Computed values

Calculations on Na2ZnGe2Se6 (I4/mcm) with r2SCAN+rVV10 yield a Na phonon band center of 116 cm-1, a Zn phonon band center of 139 cm-1, a Ge phonon band center of 204 cm-1 and a Se phonon band center of 137 cm-1.
Calculations on angelellite (Fe4O3(AsO4)2) (P-1) (for T = 600 K) with r2SCAN+U yield a phonon thermal conductivity along the a axis of 3.5 W m-1 K-1, a lattice contribution to the b-axis thermal conductivity of 3.7 W m-1 K-1 and a lattice thermal conductivity along the c axis of 2.8 W m-1 K-1.
With DFT-r2SCAN, we obtain for double perovskite Ba2ErRuO6 a one-dimensional rms displacement of Ba atoms at 0 K of 0.037 angstrom, a one-dimensional rms displacement of Er atoms at 0 K of 0.028 angstrom, a one-dimensional rms displacement of Ru atoms at 0 K of 0.028 angstrom and a one-dimensional rms displacement of O atoms at 0 K of 0.060 angstrom.
With r2SCAN + SOC, we obtain for n-type conduction in PbReO4Cl (Pmn21) a Seebeck coefficient α for a doping density of 1e+18/cm³ at 300 K of -707 μV K⁻¹, a Seebeck coefficient α for a doping density of 1e+19/cm³ at 300 K of -509 μV K⁻¹, a Seebeck coefficient α for a doping density of 1e+20/cm³ at 300 K of -311 μV K⁻¹ and a Seebeck coefficient α for a doping density of 1e+21/cm³ at 300 K of -116 μV K⁻¹.